First-principles data

According to r2SCAN+rVV10, a free-standing (011) film of 8 cation layers cut from monoclinic (P21/c) Hf0.5Zr0.5O2 (Hf and Zr in alternate planes, with 3 × (O replaced by 2 F) on each face per 38 Å² cell) (remark: not checked against measurements) has a surface stress along the cell's 5.11 Å edge (positive if tensile) of 0.51 N/m, a surface stress perpendicular to the cell's 5.11 Å edge (positive if tensile) of -0.98 N/m and a magnitude of the shear surface stress along the cell's 5.11 Å edge of 1.94 N/m.